HSE06 hybrid DFT predicts that a neutral O vacancy (site 1 of 8) in Mg5Zn3O8 in P3m1 (48-atom cell) has a calculated widest gap near the Fermi level of 2.588 eV and a calculated gap between filled and empty levels of 2.588 eV.

r2SCAN+rVV10 predicts that the SrPS4(010) surface in #2 (12.7 Å thick layer) has an ionization potential of 6.71 eV.

r2SCAN meta-GGA gives a neutral vacant Ba site in KBaHgSb in #216 (32-atom supercell) a mean outward shift of the defect site's first shell of neighbours of -0.603 Å and a largest shift of a host atom of 1.213 Å.

PET-OMat-S (machine-learned potential) predicts that CoPd2 in C2/m has a shear modulus (Hill average) of 54.50 GPa, a Young's modulus (Hill average) of 146.9 GPa, a Poisson's ratio (Hill average) of 0.348, a longitudinal speed of sound in a polycrystal of 4.672 km/s, a transverse speed of sound in a polycrystal of 2.256 km/s and an elastic Debye temperature of 312.9 K.